{"compound": "interstitially incorporated Cu in amorphous Y2O3", "system": "charge state 0, averaged over the lowest-energy site in each cell", "method": "HSE06 on r2SCAN geometries", "remark": "not checked against measurements; a learned potential made the glass; charge or spin leaves the guest in some cells; the glass settled further in some cells", "insertion energy relative to an isolated Cu atom [eV]": -1.71}
{"compound": "amorphous Si36N22C28H54 (SiCN:H, [H] = 39 at.%)", "system": "one H2O molecule, at the minimum-energy site of one simulation cell, centre 2.09 Å from the closest atom of the guest-free glass, closest contact H···N = 1.90 Å", "method": "r2SCAN on r2SCAN+rVV10 geometries", "remark": "not checked against measurements; the glass is a bond-switching model; for the intact gas, which may also react with the glass", "solution energy (relative to the free gas, negative if bound) [eV]": -0.41}
{"compound": "amorphous SiO2 of low density", "system": "one Ne atom, at one cell's lowest site, centred 2.91 Å from the nearest atom of the undisturbed glass, closest contact Ne to O 2.93 Å", "method": "PBE0-D3(BJ) on r2SCAN+rVV10 geometries", "remark": "not checked against measurements; the glass is a bond-switching model", "solution energy (relative to the free gas, negative if bound) [eV]": -0.06}
{"compound": "amorphous Si4O5N2", "system": "one CO2 molecule, at one cell's lowest site, centred 2.7 Å from the nearest atom of the undisturbed glass, closest contact C to O 2.74 Å", "method": "PBE0-D3(BJ) on r2SCAN+rVV10 geometries", "remark": "not checked against measurements; a learned potential made the glass; for the intact gas, which may also react with the glass", "solution energy (relative to the free gas, negative if bound) [eV]": -0.34}